Calculated properties

When NbOI2-type NbOFCl monolayer, Cl/F bridge-ordered, metals dimerized across Cl (in a form with the metals paired across the other halogen, from a polar start, on its own relaxed lattice) is calculated with r2SCAN+rVV10 (remark: not checked against measurements), the energy referenced to the polar configuration is 609.43 meV per 8-atom cell.